Simulation summary

Within VASP (mBJ), 22 µm of 3C-GaN, doped to 2e15 cm⁻³ is found to have a voltage at breakdown of 3060 V and an electron vd at breakdown of 1.05 10⁷ cm/s.